compound; symmetry; functional; remark; net magnetic moment μ [μ_B/atom]; experiment
K2SrO2; Pbcn; r2SCAN+rVV10; -; 0.0; -
LiCuSc2Se4; P21/m; r2SCAN; -; 0.0; -
MgZn2O3; Cc; r2SCAN; -; 0.0; -
Cu2MgSiTe4; I-42m; r2SCAN+rVV10; -; 0.0; -
CsScO2; P63/mmc; r2SCAN+rVV10; -; 0.0; -
SrIr4Al2Si2; P4/mmm; r2SCAN; -; 0.0; -
CuNi4O5; C2/m; r2SCAN+U; -; 0.0; -
Zn2PCl; Pna2_1; HSE06; -; 0.0; -
Mg3BeGa5; P321; r2SCAN; -; 0.0; -
KAg2TaS4; Ama2; r2SCAN; -; 0.0; -
Rb3GdHf2O4N2; C2/m; r2SCAN; the magnetic order is undecided; 0.6; -
cubic FeV2O4; -; r2SCAN+U; -; 0.0; saturation moment per atom 0.151 μB (spinel, 4 K)
W4Al3B4; Immm; r2SCAN; -; 0.0; -
2H-lanthanum dibromide; -; r2SCAN+D4; -; 0.0; -
Ta18Ru7; I4/mmm; r2SCAN; -; 0.0; -
Ga4Al5Sb9; P3m1; r2SCAN+rVV10; -; 0.0; -
CoNiGaSnGe; P3m1; r2SCAN; -; 0.0; -
Zr3Ti3Pb2B; P-62m; r2SCAN; -; 0.0; -
Cr2TiO8; P-3m1; r2SCAN+U+rVV10; -; 0.0; -
Pr4NiSb4; P-4m2; r2SCAN; 4f moments left out; 0.0; -
Sb2Se3 (antimony(III) selenide); C2/m; HSE06+D3; -; 0.0; -
Cu7Pd24InS14; Cm; r2SCAN; -; 0.0; -
Ti3BN; C2/m; r2SCAN; -; 0.0; -
cubic strontium molybdate(IV); Pm-3m; r2SCAN; -; 0.0; -
LuPt5Si; P4/mmm; r2SCAN; -; 0.0; -
PrCo2Al; Pmma; r2SCAN; "4f moments left out; the magnetic order is undecided"; 0.9; -
ZnTiTeO6; P321; r2SCAN; -; 0.0; -
Mg13Al2O16; C2/m; r2SCAN; -; 0.0; -
Cu2RhSiSe4; I-42m; HSE06; -; 0.0; -
HfTi3C4; Pm-3m; r2SCAN; -; 0.0; -
SrCaHf2O6; Pmn2_1; r2SCAN+rVV10; -; 0.0; -
ordered InTe0.75Se0.25; P2/c; r2SCAN+rVV10; -; 0.0; -